r²SCAN+U predicts that PbCo3(P2O7)2 (space group P21/c) (remark: without LO-TO splitting) has an ω_max(Γ) of 1203 cm^-1.

r²SCAN+U gives yttrium cobalt titanium oxide (Y₂CoTiO₆) (space group P2₁/c) (remark: without LO-TO splitting) an ω_max(Γ) of 691 cm^-1.

DFT-r2SCAN predicts that uranium vanadium selenide (UVSe₃) (space group Pnma) (remark: without LO-TO splitting) has an ω_max(Γ) of 249 cm^-1.

DFT-r2SCAN predicts that Co (space group P4132) (remark: without LO-TO splitting) has an ω_max(Γ) of 322 cm^-1.

r²SCAN+rVV10 predicts that InGaAsP (space group R3m) (remark: without LO-TO splitting) has an ω_max(Γ) of 325 cm^-1.

r²SCAN+rVV10 gives Mg2Sn2AsP3 (space group C2) (remark: without LO-TO splitting) an ω_max(Γ) of 362 cm^-1.

r²SCAN+rVV10 gives In2ZrBr6 (space group P4/mnc) (remark: has imaginary modes; without LO-TO splitting) an ω_max(Γ) of 228 cm^-1.

DFT-r2SCAN gives silver indium hafnium sulfide (AgInHfS₄) (space group Imma) (remark: without LO-TO splitting) an ω_max(Γ) of 363 cm^-1.

DFT-r2SCAN gives Y3Cu4Si4 (space group Immm) (remark: without LO-TO splitting) an ω_max(Γ) of 402 cm^-1.

r²SCAN+rVV10 gives Li₂C₂N₈·2H₂O (space group P-1) (remark: without LO-TO splitting) an ω_max(Γ) of 3218 cm^-1.

r²SCAN+U gives TiVO3 (space group R3c) (remark: without LO-TO splitting) an ω_max(Γ) of 644 cm^-1.

DFT-r2SCAN gives Sm₄Si₂O₇S₃ (space group I4₁/amd) (remark: without LO-TO splitting) an ω_max(Γ) of 1037 cm^-1.